Computed values

Formula & Space group & System & Functional & Result \\
\hline
GdAlO3 & Imma, orthorhombic & (110) facet, terminated by a half layer of GdO, with O beneath & r2SCAN meta-GGA & outward relaxation of surface O atoms relative to the slab center -0.22 Å; outward relaxation of surface Gd atoms relative to the slab center 0.01 Å \\
Y3Pd2Si3 & Cmcm, orthorhombic & (100) facet, Y3Pd2Si3-terminated, with Y3Pd2Si3 beneath & r2SCAN meta-GGA & outward relaxation of surface Pd atoms relative to the slab center -0.14 Å \\
Li3PS4 & Pmn2_1, orthorhombic & (100) facet, Li-terminated, with S beneath & r2SCAN meta-GGA & outward relaxation of surface Li atoms relative to the slab center -0.19 Å \\
sillenite-type Bi12TiO20 & - & (110) facet, terminated by a half layer of Bi, with 3 O beneath & r2SCAN meta-GGA & outward relaxation of surface Bi atoms relative to the slab center -0.28 Å \\
Ta6MoPt & I4/mmm & (001) surface, ending in half a plane of MoPt over 2 Ta & r2SCAN meta-GGA & outward relaxation of surface Mo atoms relative to the slab center -0.26 Å; outward relaxation of surface Pt atoms relative to the slab center -0.27 Å \\
BaNd2NiO5 & Immm, orthorhombic & (100) facet, BaNd2NiO5-terminated, with BaNd2NiO5 beneath & r²SCAN+U & outward relaxation of surface Nd atoms relative to the slab center -0.06 Å; outward relaxation of surface Ni atoms relative to the slab center -0.04 Å; outward relaxation of surface Ba atoms relative to the slab center -0.42 Å \\
Ti3C2N & Immm, orthorhombic & (001) facet, terminated by a half layer of TiN, with TiC beneath & r2SCAN meta-GGA & outward relaxation of surface Ti atoms relative to the slab center -0.22 Å; outward relaxation of surface N atoms relative to the slab center -0.13 Å \\
ReO3-type FeF3 & Pm-3m, cubic & (100) facet, terminated by a half layer of F, with FeF2 beneath & r²SCAN+U & outward relaxation of surface F atoms relative to the slab center 0.03 Å \\
CaWO4 & I4_1/amd, tetragonal & (100) facet, O-terminated, with CaWO2 beneath & r2SCAN meta-GGA & outward relaxation of surface O atoms relative to the slab center -0.08 Å \\
LaYb3S6 & P2_1/m, monoclinic & (10-2) facet, La-terminated, with S beneath & r²SCAN+rVV10 & outward relaxation of surface La atoms relative to the slab center -0.36 Å \\
Ni3Ga & Pm-3m & (111) surface, ending in Ni3Ga over Ni3Ga & r2SCAN meta-GGA & outward relaxation of surface Ga atoms relative to the slab center 0.09 Å; outward relaxation of surface Ni atoms relative to the slab center -0.07 Å \\
brownmillerite Sr2In2O5 & Ima2, orthorhombic & (010) facet, terminated by a half layer of O, with O beneath & r2SCAN meta-GGA & outward relaxation of surface O atoms relative to the slab center -0.39 Å \\
Ba4Fe3Se10 & P2_1/c, monoclinic & (010) facet, Se-terminated, with a half layer of Fe, Se, Se, Ba, Ba and Fe beneath & r²SCAN+rVV10 & outward relaxation of surface Se atoms relative to the slab center -0.12 Å \\
Li3As & P6_3/mmc, hexagonal & (0001) facet, Li-terminated, with LiAs beneath & r2SCAN meta-GGA & outward relaxation of surface Li atoms relative to the slab center -0.11 Å \\
Ba2VSe4 & P2_1/m, monoclinic & (001) facet, Ba-terminated, with Se beneath & r²SCAN+rVV10 & outward relaxation of surface Ba atoms relative to the slab center -0.35 Å \\
CrAl2 & Pnma, orthorhombic & (013) facet, CrAl2-terminated, with CrAl2 beneath & r2SCAN meta-GGA & outward relaxation of surface Al atoms relative to the slab center 0.04 Å; outward relaxation of surface Cr atoms relative to the slab center -0.08 Å \\
Nb2O3 & R-3, rhombohedral & (10-11) facet, O-terminated, with O and 2 Nb beneath & r2SCAN meta-GGA & outward relaxation of surface O atoms relative to the slab center -0.09 Å \\
CaPdIn4 & Cmcm & (100) surface, ending in CaPdIn4 over CaPdIn4 & r2SCAN meta-GGA & outward relaxation of surface Ca atoms relative to the slab center -0.10 Å; outward relaxation of surface Pd atoms relative to the slab center -0.13 Å \\
BiMnO(AsO4) & P-1 & (001) surface, ending in O over As & r²SCAN+U & outward relaxation of surface O atoms relative to the slab center -0.43 Å \\
CaFePN & P4/nmm, tetragonal & (100) facet, CaFePN-terminated, with CaFePN beneath & r2SCAN meta-GGA & outward relaxation of surface Ca atoms relative to the slab center -0.13 Å; outward relaxation of surface Fe atoms relative to the slab center -0.16 Å; outward relaxation of surface P atoms relative to the slab center 0.08 Å; outward relaxation of surface N atoms relative to the slab center -0.14 Å \\
C18H10CuN4O4 & P-1, triclinic & (01-2) facet, terminated by H (out of OH2), with H, C, OH (out of OH2) and NH beneath & r²SCAN+rVV10 & outward relaxation of surface H atoms relative to the slab center 0.03 Å \\
SnSbSe3 & P2_1/m, monoclinic & (10-1) facet, Se-terminated, with Sb, Se, Se, Sn and Se beneath & r²SCAN+rVV10 & outward relaxation of surface Se atoms relative to the slab center -0.01 Å \\
face-centered cubic Pb & - & (111) facet, Pb-terminated, with Pb beneath & r2SCAN meta-GGA & outward relaxation of surface Pb atoms relative to the slab center -0.24 Å \\
YAu & Cmcm & (010) surface, ending in Y over Au & r2SCAN meta-GGA & outward relaxation of surface Y atoms relative to the slab center -0.09 Å \\